Simulation summary

| Formula | System | Theory | Remark | Result |
|---|---|---|---|---|
| cubic diamond (carbon) | substitutional cadmium dopant (CdC), charge 0, spin 1, about C3v symmetry, nucleus: C with 4 C at 1.48 to 1.56 Å, 1.48 Å from the atom with the most spin, mean of 3 alike | r2SCAN on HSE06 geometries | in a test radical the isotropic part was over 25% off the all-electron value | isotropic ¹³C hyperfine coupling a -8.76 MHz; axial ¹³C hyperfine coupling b (A∥ = a + 2b) 0.67 MHz |
| 4H-silicon carbide | defect pair of vanadium on the silicon site and sulfur on the carbon site, 4H polytype, charge 0, spin 3/2, on the quasi-cubic site of C and the quasi-cubic site of Si, about Cs symmetry, nucleus: C with 3 Si at 1.81 to 1.83 Å and 1 V at 2.04 Å, 2.04 Å from the atom with the most spin, mean of 2 alike | HSE06 | - | isotropic ¹³C hyperfine coupling a -9.46 MHz; axial ¹³C hyperfine coupling b (A∥ = a + 2b) -0.76 MHz; net spin on the atom (in its Voronoi cell) 0.042 electrons; net s spin on the atom (in its PAW sphere) -0.004 electrons; net p spin on the atom (in its PAW sphere) -0.007 electrons |